* polar orthorhombic HfO2 containing Zr on 25% of the cation sites in a planar arrangement, adjacent cation planes normal to the a axis being filled in turn, cell and ions relaxed to zero stress, Hf24Zr8O64 cell, single-domain state, 1 along the long axis, 3 along P measured from the fluorite phase: DFT (r2SCAN) (remark: not checked against measurements) elastic constant C11 383 GPa, elastic constant C22 410 GPa, elastic constant C33 403 GPa, elastic constant C23 132 GPa, elastic constant C13 110 GPa, elastic constant C12 146 GPa
* amorphous SiO2 surface with an OH density of 4.1 nm⁻², methanethiol adsorbed, simulation cell cross-section 1.45 nm²: rev-vdW-DF2//r2SCAN+rVV10 (remark: not checked against measurements; one patch of a glass that a learned potential made; the slab has a lower form) energy of molecular adsorption, with negative values meaning bound -0.67 eV
* YF3(010), reaction Y* + F* + Sn(acac)2(g) → Y(acac)* + SnF(acac)(g) at a top Y atom (originally bonded to 8 F), 1.66 nm² cell: RPBE//r2SCAN+rVV10 (remark: not checked against measurements) ΔE_rxn for the ligand-uptake step 0.18 eV
* amorphous In-Zn oxide (In:Zn = 1:1), O atom (bonded to 3 In and 1 Zn; 3.51 Å from the defect) at interstitial H (charge +1; as a hydroxyl; nearest metals In at 2.6 Å, In at 2.6 Å, In at 2.7 Å, In at 2.8 Å and In at 2.8 Å): HSE06 on r2SCAN geometries (remark: such values missed their lab check; a learned potential made the glass; includes a lasting rearrangement of the glass) ¹⁷O quadrupolar coupling constant C_Q 1.91 MHz
* amorphous indium gallium zinc oxide with an atomic ratio of In:Ga:Zn = 3:2:1, In atom (bonded to 5 O; 3.48 Å from the defect) at interstitial H (charge -1; as H on metal; nearest metals Ga at 1.6 Å, In at 2.5 Å, In at 2.7 Å, Ga at 3.2 Å and Ga at 3.3 Å): LAK on r2SCAN geometries (remark: such values missed their lab check, which had only other elements; a learned potential made the glass; usually not the lowest form at this charge; includes a lasting rearrangement of the glass) ¹¹⁵In NMR quadrupolar coupling parameter C_Q -186 MHz
* Rh(C2H4)(acac) adsorbed on the Rh(111) surface, acac: acetylacetonate: optB88-vdW//rev-vdW-DF2 (remark: the same calculation in rev-vdW-DF2 missed its lab check) formation energy referenced to solid Rh and gas-phase CH4, H2O and H2 6.18 eV
* SiCl4 adsorbed on bare Mo(110), coverage 0.89 per nm², intact: r2SCAN+rVV10 (remark: at best metastable, as a reacted form is lower in r2SCAN+rVV10) net Bader charge of the adsorbate -0.17 e, adsorbate-induced work-function shift, Δφ -0.89 eV
* Al2Lu intermetallic in Fd-3m, #227, interstitial aluminum: RPBE + defect scattering theory (remark: not checked against measurements; a host atom left its site as it relaxed) dilute-limit defect resistivity per at.% 25.6 μΩ cm per at.%
* gas-phase ligand-exchange reaction MoOF4 + Si2H6 → MoH(O)F3 + SiH3SiH2F: PBE0-D3(BJ)//ωB97X-D3(BJ) (ωB97X-V for some structures) (remark: not checked against measurements) enthalpy of activation at 298 K (singlet pathway, from separated reactants) 77.8 kJ mol⁻¹
* a-InGaZnO4, O atom (bonded to 3 Ga at 1.85 to 1.99 Å), non-defective cell, melt-quench realization 2: LAK on r2SCAN geometries (remark: such values missed their lab check; a learned potential made the glass) ¹⁷O quadrupolar coupling constant C_Q -2.74 MHz
* NO on Si-terminated C54-TiSi2(111): optB88-vdW//rev-vdW-DF2 (remark: the same calculation in rev-vdW-DF2 missed its lab check) chemisorption or physisorption energy (negative if bound) -2.69 eV, ΔE_form with NH3, H2O and H2 gases as the energy reference 1.41 eV
* gas-phase reaction ZnH(SiMe3) → ZnH + SiMe3: CCSD(T)//PBE0-D3(BJ) bond dissociation enthalpy at 298 K 293.0 kJ mol⁻¹
* dissociation Al(C2H5)2(acac)* → Al(C2H5)2* + acac* on the Al/Ir-terminated IrAl(110) surface, acac: acetylacetonate: r2SCAN+rVV10//rev-vdW-DF2 (remark: the same calculation in rev-vdW-DF2 missed its lab check; the barrier may be far too high, as the path may not begin at the reactant's lowest pose) TS energy vs. gas-phase reactant -1.39 eV
* clean (2×1)-reconstructed Si0.25Ge0.75(001), reaction AsH3(g) → AsH2* + H* (dissociative adsorption) at the two atoms of one dimer (bare Si and bare Si), periodic surface cell, 2.51 nm²: r2SCAN+rVV10 (remark: one random arrangement of the alloy) d(As–Si) at the TS (bond formed) 2.40 Å, d(H–Si) at the TS (bond formed) 2.15 Å, transition-state interatomic distance of the As–H bond broken in the reaction 1.64 Å, lower bound on ν‡ (imaginary mode, absolute value) 829 cm-1
* hydrogenated amorphous silicon carbonitride (SiCN:H) with 39% H (modelled as Si36N22C28H54), one NO molecule, at one cell's bottleneck, in a ring of 13 Si, 10 C and 3 N atoms, centred 1.89 Å from the nearest atom of the undisturbed glass, closest contact N to H 2.14 Å: PBE0-D3(BJ) on r2SCAN+rVV10 geometries (remark: not checked against measurements; the glass is a bond-switching model; the search can miss sites where the gas takes an electron or reacts) overall permeation barrier along the optimal minimum-energy path (MEP) through the glass, referenced to the isolated gas species 0.34 eV, overall diffusion barrier along the optimal minimum-energy path (MEP) through the glass, referenced to the lowest-energy site 0.63 eV
* amorphous indium gallium zinc oxide with an atomic ratio of In:Ga:Zn = 2:2:1, Ga atom (bonded to 5 O at 1.89 to 2.00 Å), non-defective cell, melt-quench realization 6: DFT (r2SCAN) (remark: such values missed their lab check; a learned potential made the glass) C_Q(⁷¹Ga) 20.1 MHz, quadrupolar asymmetry 0.71